vdW-DF2 predicts that BiZrSc in I4/mmm (-4.5% (110) biaxial strain) has an electronic DOS in a window of about ±0.2 eV centered on the Fermi energy of 1.195 states/eV per atom, an energy relative to the unstrained structure of 47.32 meV atom⁻¹ and a direction-averaged in-plane stress σ_ip (positive for tension) of -6.968 GPa.
BEEF-vdW predicts that Sn3S3Se2Te in P3m1 (-1.6% (0001) biaxial strain) (remark: doubtful: the average over energy may be far from the value at the Fermi level itself, and can even change the other way) has an electronic DOS in a window of about ±0.2 eV centered on the Fermi energy of 0.161 states/eV per atom.
DFT-r2SCAN predicts that VNb2N3 in R32 (under uniaxial strain of +2.4% in the [1-100] direction, other dimensions fixed) has an electronic DOS in a window of about ±0.2 eV centered on the Fermi energy of 0.101 states/eV per atom, an energy relative to the unstrained structure of 9.615 meV atom⁻¹ and a uniaxial stress σ (positive in tension) of 12.93 GPa.
DFT-r2SCAN gives SnInAu2 in R3m an electronic DOS in a window of about ±0.2 eV centered on the Fermi energy of 0.387 states/eV per atom, an average band velocity magnitude at E_F of 10.40 10⁵ m/s and a total energy with respect to the Pmmn structure of 82.16 meV atom⁻¹.
DFT (LDA) gives BiNiIrSrSb in P4/nmm an electronic DOS in a window of about ±0.2 eV centered on the Fermi energy of 0.736 states/eV per atom.
DFT-PBEsol gives tetragonal Mo2B (+1% (001) biaxial strain, out-of-plane dimension fixed) an electronic DOS in a window of about ±0.2 eV centered on the Fermi energy of 0.721 states/eV per atom, an energy relative to the unstrained structure of 5.143 meV atom⁻¹ and a direction-averaged in-plane stress σ_ip (positive for tension) of 6.782 GPa.
DFT-PBEsol gives SnGaZnCu4Mn in P4/mmm an electronic DOS in a window of about ±0.2 eV centered on the Fermi energy of 0.331 states/eV per atom, a spin polarization near the Fermi level of -21.81 % and a largest local spin magnetic moment μ_spin of 3.407 Bohr magnetons.
DFT-r2SCAN gives PdNiRu2Si2 in P4/mmm an electronic DOS in a window of about ±0.2 eV centered on the Fermi energy of 0.742 states/eV per atom, a Hill shear modulus of 91.64 GPa, a VRH-averaged elastic modulus E of 241.1 GPa, a c11 of 324.9 GPa, a c12 of 172.7 GPa and a c13 of 157.3 GPa.
DFT-PBEsol gives Al4CuNiRh2 in Amm2 (under 10 GPa) (remark: doubtful: the average over energy may be far from the value at the Fermi level itself, and can even change the other way) an electronic DOS in a window of about ±0.2 eV centered on the Fermi energy of 0.363 states/eV per atom.
GW (G0W0@PBEsol) gives NiAs-type NbS in P63/mmc an electronic DOS in a window of about ±0.2 eV centered on the Fermi energy of 0.665 states/eV per atom and an average band velocity magnitude at E_F of 5.651 10⁵ m/s.
OFR2 predicts that Hf2Ni3CuAl2 in P3m1 has an electronic DOS in a window of about ±0.2 eV centered on the Fermi energy of 0.401 states/eV per atom.
SG4 gives AlB2-type NbB2 (+3.6% (10-10) biaxial strain) an electronic DOS in a window of about ±0.2 eV centered on the Fermi energy of 0.376 states/eV per atom, an average band velocity magnitude at E_F of 7.645 10⁵ m/s, an energy relative to the unstrained structure of 44.37 meV atom⁻¹ and a direction-averaged in-plane stress σ_ip (positive for tension) of 20.66 GPa.
TM predicts that Tl5Ir2Ba in Immm (under 4.5 GPa) has an electronic DOS in a window of about ±0.2 eV centered on the Fermi energy of 0.449 states/eV per atom.
DFT (LDA) gives LaIrGe3 in I4mm an electronic DOS in a window of about ±0.2 eV centered on the Fermi energy of 0.314 states/eV per atom.
MVS gives In2Co2Pd3 in C2/m (remark: doubtful: the average over energy may be far from the value at the Fermi level itself, and can even change the other way) an electronic DOS in a window of about ±0.2 eV centered on the Fermi energy of 0.756 states/eV per atom.
vdW-DF gives MnNiSrGe2 in I-4m2 an electronic DOS in a window of about ±0.2 eV centered on the Fermi energy of 0.622 states/eV per atom, a spin polarization near the Fermi level of 11.73 % and a largest local spin magnetic moment μ_spin of 2.827 Bohr magnetons.
mBEEF predicts that CuMn2C in R-3m (using the Mn2ZnC cell parameters) has an electronic DOS in a window of about ±0.2 eV centered on the Fermi energy of 0.411 states/eV per atom, an average band velocity magnitude at E_F of 3.350 10⁵ m/s, a spin polarization near the Fermi level of -61.08 % and a largest local spin magnetic moment μ_spin of 2.958 Bohr magnetons.
DFT-r2SCAN gives CdPt4U in F-43m (remark: not the ground state) an electronic DOS in a window of about ±0.2 eV centered on the Fermi energy of 1.279 states/eV per atom, a spin polarization near the Fermi level of 73.85 % and a largest local spin magnetic moment μ_spin of 2.225 Bohr magnetons.
DFT-r2SCAN predicts that TiCrH5 in Immm has an electronic DOS in a window of about ±0.2 eV centered on the Fermi energy of 0.237 states/eV per atom.
TPSS predicts that Pt2MgSrSi2 in P-3m1 has an electronic DOS in a window of about ±0.2 eV centered on the Fermi energy of 0.365 states/eV per atom.
DFT-PBEsol gives Mn3Si in Pm-3n (under 8 GPa) an electronic DOS in a window of about ±0.2 eV centered on the Fermi energy of 1.385 states/eV per atom, a spin polarization near the Fermi level of 31.25 % and a largest local spin magnetic moment μ_spin of 0.473 Bohr magnetons. Experiment gives Mn3Si (DO3, Fm-3m) at ambient pressure an ordered moment of 1.7 μB (for Mn, B site, neutron diffraction).
DFT-PBEsol predicts that NdAuO2 in R-3m has an electronic DOS in a window of about ±0.2 eV centered on the Fermi energy of 1.214 states/eV per atom, an average band velocity magnitude at E_F of 0.939 10⁵ m/s, a spin polarization near the Fermi level of 93.45 % and a largest local spin magnetic moment μ_spin of 2.744 Bohr magnetons.
DFT-HSE06 predicts that InPd5Zr4 in P4/mmm (+2% strain applied along the [110] axis) has an electronic DOS in a window of about ±0.2 eV centered on the Fermi energy of 0.659 states/eV per atom, an energy relative to the unstrained structure of 2.265 meV atom⁻¹ and a uniaxial stress σ (positive in tension) of 2.042 GPa.
DFT-r2SCAN predicts that Nb2AlC MAX phase in P63/mmc (+1.2% shear strain between [1-100] and [11-20]) has an electronic DOS in a window of about ±0.2 eV centered on the Fermi energy of 0.370 states/eV per atom, an energy relative to the unstrained structure of 0.807 meV atom⁻¹ and a σ_shear of 1.400 GPa.
DFT (LDA) gives Al4RhIr3 in P2/m an electronic DOS in a window of about ±0.2 eV centered on the Fermi energy of 0.514 states/eV per atom.
rev-vdW-DF2 predicts that Pt2MoSe6 in C2/m has an electronic DOS in a window of about ±0.2 eV centered on the Fermi energy of 0.445 states/eV per atom, a spin polarization near the Fermi level of 8.01 % and a largest local spin magnetic moment μ_spin of 1.152 Bohr magnetons.
DFT-PBEsol gives perovskite-type Rh3LaB an electronic DOS in a window of about ±0.2 eV centered on the Fermi energy of 0.725 states/eV per atom, a Hill shear modulus of 71.92 GPa, a VRH-averaged elastic modulus E of 191.2 GPa, a c11 of 326.7 GPa, a c12 of 116.3 GPa and a c44 of 55.51 GPa.
DFT-r2SCAN gives CuAl2-type Sn2Fe an electronic DOS in a window of about ±0.2 eV centered on the Fermi energy of 0.428 states/eV per atom, a spin polarization near the Fermi level of -4.76 % and a largest local spin magnetic moment μ_spin of 2.131 Bohr magnetons. In the lab, Sn2Fe (I4/mcm) shows an ordered moment of 1.6 μB (tetragonal, for Fe, neutron diffraction).
PBEsol+SOC gives Ti3GaC in Pm-3m (-1.5% biaxial strain in the (001) plane) an electronic DOS in a window of about ±0.2 eV centered on the Fermi energy of 0.621 states/eV per atom.
DFT-PBEsol gives Rh3Mn2As in P-3m1 an electronic DOS in a window of about ±0.2 eV centered on the Fermi energy of 0.697 states/eV per atom, a spin polarization near the Fermi level of -6.00 % and a largest local spin magnetic moment μ_spin of 3.692 Bohr magnetons.
DFT-PBEsol predicts that TiScP2 in P4/mmm has an electronic DOS in a window of about ±0.2 eV centered on the Fermi energy of 0.474 states/eV per atom and an average band velocity magnitude at E_F of 4.882 10⁵ m/s.
PBEsol+SOC predicts that La4AsP2Se in P2/m has an electronic DOS in a window of about ±0.2 eV centered on the Fermi energy of 0.289 states/eV per atom.